{"compound": "Ag substituting for Al at the (101)[010] symmetric tilt grain boundary in θ-CuAl2", "system": "one solute atom per 0.92 nm²", "method": "GGA-PBEsol", "remark": "not checked against measurements; a lower structure of the clean boundary exists", "segregation energy at the most stable site, relative to a substitutional site in bulk CuAl2 (negative = favorable segregation) [eV]": -0.22}